Q: What does r2SCAN+rVV10 with HSE06 band edges give for monolayer α-In2Se3 (tetrahedral In down) on Zn(10-10) (remark: this method failed a lab check: a barrier's change between two contacts, against spectra)?
A: The Schottky barrier Φn is 0.226 eV and the Schottky barrier Φp is 1.31 eV.

Q: What does r2SCAN+rVV10 with HSE06 band edges give for Fm-3m CoSi2(110) on F-43m InSb(110) (remark: this method failed a lab check: a barrier's change between two metals on one substrate)?
A: The Schottky barrier Φn is -0.0741 eV and the Schottky barrier Φp is 0.163 eV.